{"formula": "bulk diffusion of Ru in Ir", "xc": "r2SCAN", "remark": "this method missed its lab check", "excess energy of Ru on a substitutional site over the most favorable Ru configuration there [eV]": 0.00}